First-principles data

* MgFeO(BO3) in Pnma: r2SCAN+U elastic constant (C44) 52.9 GPa, elastic constant (C55) 102 GPa, elastic constant (C66) 48.9 GPa
* Pt-Cu-Ga compound Pt4Cu3Ga in I4/mmm: DFT-r2SCAN elastic constant (C11) 294 GPa, elastic constant (C12) 169 GPa, elastic constant (C13) 194 GPa, elastic constant (C33) 229 GPa, elastic constant (C44) 93.8 GPa, elastic constant (C66) 95.0 GPa
* Sr-Pd-Cu compound Sr8PdCu2 in C2/m: r2SCAN+rVV10 elastic constant (C46) 0.1 GPa
* Sr-Ca-Ag compound Sr2CaAg in Pnma: DFT-r2SCAN elastic constant (C11) 33.4 GPa, elastic constant (C12) 14.3 GPa, elastic constant (C13) 15.3 GPa, elastic constant (C22) 26.7 GPa, elastic constant (C23) 11.4 GPa, elastic constant (C33) 33.1 GPa
* Y-Sc-Cu compound YSc5Cu6 in Immm: DFT-r2SCAN elastic constant (C11) 147 GPa, elastic constant (C12) 68.2 GPa, elastic constant (C13) 59.8 GPa, elastic constant (C22) 138 GPa, elastic constant (C23) 67.6 GPa, elastic constant (C33) 142 GPa
* AlSb2Se2Cl4 in P-1: r2SCAN+rVV10 elastic constant (C11) 22.5 GPa, elastic constant (C12) 8.8 GPa, elastic constant (C13) 6.5 GPa, elastic constant (C22) 24.9 GPa, elastic constant (C23) 12.0 GPa, elastic constant (C33) 27.7 GPa
* InRu2O6 in P-3m1: DFT-r2SCAN elastic constant (C11) 323 GPa, elastic constant (C12) 127 GPa, elastic constant (C13) 84.6 GPa, elastic constant (C33) 147 GPa, elastic constant (C44) 57.5 GPa, elastic constant (C14) -3.7 GPa
* C3H9Al3NO14P3 in Cc: r2SCAN+rVV10 elastic constant (C46) -0.9 GPa
* NiRuCuGe (nickel ruthenium copper germanide) in F-43m: DFT-r2SCAN elastic constant (C11) 272 GPa, elastic constant (C12) 192 GPa, elastic constant (C44) 101 GPa
* HgCoF2 (mercury cobalt fluoride) in R-3m: r2SCAN+U+rVV10 (remark: elastically unstable) elastic constant (C11) 81.3 GPa, elastic constant (C12) 29.6 GPa, elastic constant (C13) 7.6 GPa, elastic constant (C33) 33.8 GPa, elastic constant (C44) -3.1 GPa, elastic constant (C14) 0.0 GPa
* potassium lanthanum tetraphosphate in P2_1: DFT-r2SCAN elastic constant (C46) -2.5 GPa
* Ca-Mg-Ni compound Ca2Mg3Ni2 in C2/m: DFT-r2SCAN elastic constant (C46) 1.6 GPa
* Ta2NiS6 in C2/m: r2SCAN+rVV10 elastic constant (C44) 25.5 GPa, elastic constant (C55) 16.6 GPa, elastic constant (C66) 10.2 GPa, elastic constant (C15) 5.3 GPa, elastic constant (C25) 2.4 GPa, elastic constant (C35) 17.3 GPa
* La2ZnCrO6 (lanthanum zinc chromium oxide) in P-1: r2SCAN+U elastic constant (C44) 67.3 GPa, elastic constant (C55) 77.2 GPa, elastic constant (C66) 75.7 GPa, elastic constant (C14) 17.2 GPa, elastic constant (C15) -26.3 GPa, elastic constant (C16) 0.8 GPa
* La-Pd-Zn compound La3Pd4Zn7 in C2/m: DFT-r2SCAN elastic constant (C11) 139 GPa, elastic constant (C12) 70.1 GPa, elastic constant (C13) 61.0 GPa, elastic constant (C22) 127 GPa, elastic constant (C23) 80.0 GPa, elastic constant (C33) 115 GPa
* RuSeS in Pmn2_1: DFT-r2SCAN elastic constant (C44) 120 GPa, elastic constant (C55) 72.9 GPa, elastic constant (C66) 124 GPa
* Rb7EuFe6O2(PO4)8 in P-1: r2SCAN+U elastic constant (C44) 36.1 GPa, elastic constant (C55) 22.5 GPa, elastic constant (C66) 26.6 GPa, elastic constant (C14) 6.4 GPa, elastic constant (C15) -0.9 GPa, elastic constant (C16) 14.9 GPa
* BaTi2(P2O7)2 in C2/c: r2SCAN+U elastic constant (C11) 195 GPa, elastic constant (C12) 27.2 GPa, elastic constant (C13) 46.9 GPa, elastic constant (C22) 110 GPa, elastic constant (C23) 9.2 GPa, elastic constant (C33) 114 GPa
* niobium tetratelluride in P4/mcc: r2SCAN+rVV10 elastic constant (C11) 92.8 GPa, elastic constant (C12) 23.1 GPa, elastic constant (C13) 13.5 GPa, elastic constant (C33) 97.2 GPa, elastic constant (C44) 14.9 GPa, elastic constant (C66) 29.0 GPa
* sodium cadmium sulfate in C2/c: DFT-r2SCAN elastic constant (C11) 78.8 GPa, elastic constant (C12) 34.3 GPa, elastic constant (C13) 28.3 GPa, elastic constant (C22) 88.0 GPa, elastic constant (C23) 41.1 GPa, elastic constant (C33) 76.3 GPa
* Sr-Ir-Ga compound SrIr3Ga4 in P4/mmm: DFT-r2SCAN elastic constant (C11) 191 GPa, elastic constant (C12) 85.2 GPa, elastic constant (C13) 117 GPa, elastic constant (C33) 197 GPa, elastic constant (C44) 40.6 GPa, elastic constant (C66) 22.7 GPa
* Ca2VO4 (calcium vanadium oxide) in P2_1/c: r2SCAN+U elastic constant (C44) 43.7 GPa, elastic constant (C55) 34.3 GPa, elastic constant (C66) 24.4 GPa, elastic constant (C15) 9.8 GPa, elastic constant (C25) 0.6 GPa, elastic constant (C35) 26.5 GPa
* La6SiSb2S3 in C2/m: r2SCAN+rVV10 elastic constant (C44) 67.1 GPa, elastic constant (C55) 30.0 GPa, elastic constant (C66) 29.6 GPa, elastic constant (C15) 18.7 GPa, elastic constant (C25) -8.5 GPa, elastic constant (C35) -5.2 GPa
* LaYO2Se in P2_1/m: DFT-r2SCAN elastic constant (C44) 57.5 GPa, elastic constant (C55) 38.9 GPa, elastic constant (C66) 13.7 GPa, elastic constant (C15) 3.8 GPa, elastic constant (C25) 7.5 GPa, elastic constant (C35) -7.5 GPa